Calculated properties

1. MoSSe, 2D sheet, +1.2% biaxial strain in its plane: PBEsol total energy per atom referenced to zero strain 3.853 meV per atom, average in-plane stress σ2D (+ tensile, − compressive) 1.824 N/m
2. WSSe, 2D sheet, -1.2% biaxial strain in its plane: PET-OMAD-S (machine-learned potential) total energy per atom referenced to zero strain 4.611 meV per atom, average in-plane stress σ2D (+ tensile, − compressive) -2.103 N/m
3. tetragonal KLaMg2O4 in P4/mmm, -1.5% biaxial strain in the (001) plane: PET-OMat-S (machine-learned potential) total energy per atom referenced to zero strain 6.512 meV per atom, average in-plane stress (σxx + σyy)/2 (tensile > 0) -4.807 GPa
4. hexagonal Ti3Al in P63/mmc, -1.5% biaxial strain in the (0001) plane: r²SCAN total energy per atom referenced to zero strain 6.592 meV per atom, average in-plane stress (σxx + σyy)/2 (tensile > 0) -3.922 GPa
5. tetragonal Ga2NAs in P-4m2, +2.25% shear strain between [001] and [110]: PBE total energy per atom referenced to zero strain 1.767 meV per atom, τ 1.479 GPa
6. PbSe, sheet, +1.2% biaxial strain in its plane: PBEsol total energy per atom referenced to zero strain 3.325 meV per atom, average in-plane stress σ2D (+ tensile, − compressive) 0.940 N/m
7. cubic Cs2SnI6 in Fm-3m, -3% biaxial strain in the (001) plane, other dimensions held: PBEsol total energy per atom referenced to zero strain 7.008 meV per atom, average in-plane stress (σxx + σyy)/2 (tensile > 0) -0.984 GPa
8. tetragonal Zn3SSe2 in I-4m2, -3% uniaxial strain along [001]: PBEsol total energy per atom referenced to zero strain 3.020 meV per atom, longitudinal stress in uniaxial tension (+) or compression (−) -1.441 GPa
9. rhombohedral LaScBiAlO6 in R3, -3.6% uniaxial strain along [1-100]: PBE total energy per atom referenced to zero strain 10.45 meV per atom, longitudinal stress in uniaxial tension (+) or compression (−) -6.768 GPa
10. monoclinic ordered Sn0.25Ge0.25Si0.5O2 in Pm, -2% biaxial strain in the (010) plane: PBE total energy per atom referenced to zero strain 10.22 meV per atom, average in-plane stress (σxx + σyy)/2 (tensile > 0) -8.636 GPa
11. monoclinic NbVO5 in Cm, +2.4% biaxial strain in the (010) plane: optB88-vdW total energy per atom referenced to zero strain 9.084 meV per atom, average in-plane stress (σxx + σyy)/2 (tensile > 0) 4.183 GPa
12. trigonal ordered Sn0.0625Ge0.5625Si0.375 in P3m1, -2.4% biaxial strain in the (0001) plane: PBE total energy per atom referenced to zero strain 13.46 meV per atom, average in-plane stress (σxx + σyy)/2 (tensile > 0) -4.129 GPa
13. matlockite-type BaFI, -1.5% uniaxial strain along [110]: PET-MAD-S 1.6 (machine-learned potential) total energy per atom referenced to zero strain 0.792 meV per atom, longitudinal stress in uniaxial tension (+) or compression (−) -0.591 GPa
14. hexagonal NiPt in P-6m2, +3.6% uniaxial strain along [0001], other dimensions held: PET-OMat-S (machine-learned potential) total energy per atom referenced to zero strain 16.68 meV per atom, longitudinal stress in uniaxial tension (+) or compression (−) 10.39 GPa
15. tetragonal CPb3 in P-4m2, +1% biaxial strain in the (001) plane: PBEsol (remark: doubtful) total energy per atom referenced to zero strain 0.994 meV per atom
16. rhombohedral ordered CdSe0.2Te0.8 in R3m, +1.6% biaxial strain in the (0001) plane, other dimensions held: MACE-MPA-0 (machine-learned potential) total energy per atom referenced to zero strain 4.370 meV per atom, average in-plane stress (σxx + σyy)/2 (tensile > 0) 1.195 GPa
17. monoclinic GeSi2 in Cm, +2% uniaxial strain along [100], other dimensions held: GFN1-xTB (tight binding) total energy per atom referenced to zero strain 3.810 meV per atom, longitudinal stress in uniaxial tension (+) or compression (−) 2.603 GPa
18. trigonal NbMoN2 in P-3m1, -1% biaxial strain in the (0001) plane: PET-MAD-S 1.6 (machine-learned potential) total energy per atom referenced to zero strain 3.345 meV per atom, average in-plane stress (σxx + σyy)/2 (tensile > 0) -5.274 GPa
19. rhombohedral Zr2Ti2CN3 in R-3m, +1.5% biaxial strain in the (0001) plane: MACE-MPA-0 (machine-learned potential) total energy per atom referenced to zero strain 6.900 meV per atom, average in-plane stress (σxx + σyy)/2 (tensile > 0) 6.556 GPa
20. tetragonal LaYAl2O6 in I-42m, +1% uniaxial strain along [001], other dimensions held: SevenNet-l3i5 (machine-learned potential) total energy per atom referenced to zero strain 1.150 meV per atom, longitudinal stress in uniaxial tension (+) or compression (−) 3.384 GPa
21. Pb2SbNbO6 in Amm2, -1.2% biaxial strain in the (001) plane: PBEsol (remark: doubtful) total energy per atom referenced to zero strain 0.561 meV per atom
22. orthorhombic Cu5NiSn2 in Pmm2, -1.2% uniaxial strain along [001]: LDA (remark: doubtful) total energy per atom referenced to zero strain 0.603 meV per atom
23. 1T-SnSe2, +1% biaxial strain in the (0001) plane: vdW-DF total energy per atom referenced to zero strain 1.711 meV per atom, average in-plane stress (σxx + σyy)/2 (tensile > 0) 0.893 GPa
24. tetragonal MnFeCo6 in P4/mmm, -1.6% biaxial strain in the (110) plane: SevenNet-0 (machine-learned potential) total energy per atom referenced to zero strain 4.569 meV per atom, average in-plane stress (σxx + σyy)/2 (tensile > 0) -4.141 GPa
25. TaW2 in Fmmm, +2.4% uniaxial strain along [001]: MACE-MPA-0 (machine-learned potential) total energy per atom referenced to zero strain 8.501 meV per atom, longitudinal stress in uniaxial tension (+) or compression (−) 6.724 GPa
26. beta-GaN, +0.5% uniaxial strain along [111]: revPBE total energy per atom referenced to zero strain 0.279 meV per atom, longitudinal stress in uniaxial tension (+) or compression (−) 1.612 GPa
27. rhombohedral ordered AlP0.5Sb0.5 in R3m, -1% biaxial strain in the (0001) plane: MACE-MPA-0 (machine-learned potential) total energy per atom referenced to zero strain 2.055 meV per atom, average in-plane stress (σxx + σyy)/2 (tensile > 0) -1.341 GPa
28. In3Al5Sb8 in Cm, +3% biaxial strain in the (010) plane: CHGNet 0.3.0 (machine-learned potential) total energy per atom referenced to zero strain 4.958 meV per atom, average in-plane stress (σxx + σyy)/2 (tensile > 0) 0.879 GPa
29. layered hexagonal AlN in P63/mmc, +1.5% biaxial strain in the (10-10) plane: PBEsol total energy per atom referenced to zero strain 3.985 meV per atom, average in-plane stress (σxx + σyy)/2 (tensile > 0) 4.537 GPa
30. orthorhombic ordered Hf0.5Zr0.25Ti0.25O2 in C222, +3.6% biaxial strain in the (001) plane: PBEsol total energy per atom referenced to zero strain 19.21 meV per atom, average in-plane stress (σxx + σyy)/2 (tensile > 0) 6.503 GPa
31. kyanite (Al2SiO5) in P-1, +1% uniaxial strain along [001]: PET-MAD-S 1.6 (machine-learned potential) total energy per atom referenced to zero strain 0.824 meV per atom, longitudinal stress in uniaxial tension (+) or compression (−) 2.956 GPa
32. tetragonal Na3Cl2Br in I4/mmm, +1% biaxial strain in the (110) plane: PBEsol total energy per atom referenced to zero strain 0.410 meV per atom, average in-plane stress (σxx + σyy)/2 (tensile > 0) 0.552 GPa